First-principles data

Task: estimate the DFT-PBEsol result for Ga4Al2P3As3 (space group P-4m2) (+4.5% uniaxial deformation along [100]) (remark: doubtful).
Answer: static dielectric constant 13.5

Q: What does DFT (r2SCAN) give for La4N2O3 (space group C2/m)?
A: The static dielectric constant is 29.5.